First-principles data

A-La₂O₃, hafnium–vacancy defect pair (Hf(La)–V(La)), charge +1, spin 1/2, about C1 symmetry, nucleus: La with 8 O at 2.29 to 2.95 Å, 2.79 Å from the atom with the most spin; PBEsol on HSE06 geometries (remark: a lower, rearranged state exists; the isotropic part lacks core polarization); A_iso(¹³⁹La) -8.15 MHz; lanthanum-139 axial hyperfine parameter b (with A∥ = a + 2b) 3.19 MHz